## InZn$_2$Lu [Fm-3m, no. 225]
GGA-PBEsol results
C$_{44}$: 29.09 GPa
⟨ρλ⟩ (orientational average): 23.41 10⁻¹⁶ Ω m²
VRH Poisson's ratio: 0.352
v$_L$ (polycrystal): 3.359 km/s
transverse elastic wave velocity in the polycrystal: 1.605 km/s
elastic-constant Debye temperature T$_D$: 202.5 K